Formula	Symmetry	System	observed	Theory	Result
orthorhombic zinc(II) sulfate	Pnma, no. 62	-	density = 3.8 g/cm³ (orthorhombic, 298 K), cohesive energy = 2389 kJ/mol (enthalpy of atomisation at 298.15 K)	r2SCAN meta-GGA	ρ_calc 3.91 g/cm3; ΔE vs. competing phases -50 meV atom⁻¹; atomization energy per atom 4.20 eV per atom
tetragonal KSiTe₂	P4̄2₁c, no. 114	-	-	r2SCAN+rVV10	atomic volume 36.7 Å³/atom
tetragonal Li₄RhH₄(110)	I4/m, no. 87	-	-	r2SCAN meta-GGA	work function Φ 1.49 eV
trigonal Ti₃C	P3̄m1, no. 164	-	-	r2SCAN meta-GGA	heat of formation -0.51 eV per atom
hexagonal NaTaTe₂	P6₃/mmc, no. 194	-	-	HSE06 hybrid DFT	theoretical bandgap 0.83 eV
tetragonal Sr₂CuGaO₃S	P4/nmm, no. 129	-	-	r2SCAN meta-GGA	atomic volume 14.7 Å³/atom
monoclinic Ca₃BiI₃	P2₁/m, no. 11	-	-	DD-RSH-CAM with spin-orbit coupling	theoretical DD-RSH-CAM minimum direct gap minus fundamental gap 0.00 eV
monoclinic Cs₂Cu₂TiGeO₆	P2₁/m, no. 11	-	-	r2SCAN+rVV10	heat of formation -1.93 eV per atom
rhombohedral silver(I) cyanide(101̄0)	R3m, no. 160	-	-	r2SCAN+rVV10	surface energy σ 0.19 J m⁻²
orthorhombic Ti₃B₄	Immm, no. 71	-	-	r2SCAN meta-GGA	modulus of rigidity 226 GPa; Young modulus 513 GPa
Ti3Te2O12	P312	-	-	r2SCAN meta-GGA	heat of formation -2.13 eV per atom
Pt3Sn5Ge	I-4m2	-	-	r2SCAN meta-GGA	atomic volume 21.9 Å³/atom
orthorhombic CoTiTaO₆	Cmm2, no. 35	-	-	r2SCAN+U	atomic volume 10.3 Å³/atom
triclinic NiTi₇V₇O₂₄(PO₄)	P1, no. 1	-	-	r2SCAN+U	heat of formation -2.76 eV per atom
orthorhombic HfTaB₄	Cmcm, no. 63	ion: H, by: interstitial, directions: 1	-	a learned potential (on structures that it relaxed and DFT didn't)	MLIP migration barrier of interstitial H along the lowest-energy path 0.56 eV
monoclinic Pb₂Ac₂O₇(001)	P2₁, no. 4	-	-	r2SCAN+rVV10	semi-local DFT electron affinity (EA) 4.66 eV; semilocal ionization energy 5.64 eV